Simulation summary

r²SCAN+rVV10//rev-vdW-DF2 gives Ru(CH3NC(CH3)NCH2)(Me-amd) adsorbed on Ru(0001) (Me-amd: N,N'-dimethylacetamidinate) (remark: the same calculation in rev-vdW-DF2 missed its lab check) a ΔE_form (ref. Ru(s), CH₄(g), NH₃(g), H₂(g)) of 7.54 eV.
DFT (r2SCAN) predicts that interstitial molecular O₂ in low-density amorphous InGaZnO₄ (ρ = 4.75 g/cm³) (site next to a void, relaxing at q = 0 to triplet O₂ with no O–metal bonds, Fermi level at the CBM, referenced to gas-phase O₂) (remark: a learned potential made the glass; not checked against measurements, and a related check on crystals missed; without dispersion; one site in one model; in a larger cell the conduction band may take its electrons) has an energy required to form the defect in charge state -2 of -0.44 eV.
r²SCAN+rVV10//rev-vdW-DF2 gives adsorbed CHCHCC on Mo(110) (remark: the same calculation in rev-vdW-DF2 missed its lab check) a formation energy referenced to gas-phase CH₄ and H₂ of 3.47 eV.